According to r2SCAN+rVV10, RuBrCl₅ in C2/c has a distance between the nearest ruthenium and chlorine atoms of 2.26 Å and a distance between the nearest bromine and chlorine atoms of 2.39 Å.
At the r2SCAN level, SrBi₂F₁₁ in Ibam shows a distance between the nearest bismuth and fluorine atoms of 2.06 Å and a distance between the nearest strontium and fluorine atoms of 2.49 Å.
According to r2SCAN+rVV10, BaLaIr in R-3m has a distance between the nearest lanthanum and iridium atoms of 2.82 Å and a distance between the nearest barium and iridium atoms of 3.10 Å.
According to r2SCAN+rVV10, Ta₃SIBr₆ in P3m1 has a distance between the nearest tantalum and sulfur atoms of 2.40 Å, a distance between the nearest tantalum and bromine atoms of 2.54 Å and a distance between the nearest tantalum and iodine atoms of 2.96 Å.
According to r2SCAN+rVV10, Ni₅AsTe₂ in I4/mmm has a distance between the nearest nickel and arsenic atoms of 2.45 Å, a shortest Ni–Ni distance of 2.45 Å and a distance between the nearest nickel and tellurium atoms of 2.49 Å.
At the r2SCAN level, pseudowollastonite (calcium metasilicate) in C2/c shows a distance between the nearest silicon and oxygen atoms of 1.59 Å and a distance between the nearest calcium and oxygen atoms of 2.27 Å.
At the r2SCAN level, Rh₂Ge in Pnma shows a distance between the nearest rhodium and germanium atoms of 2.47 Å.
At the r2SCAN+rVV10 level, Ta2BSe2 in R-3m shows a distance between the nearest tantalum and boron atoms of 2.30 Å and a distance between the nearest tantalum and selenium atoms of 2.60 Å.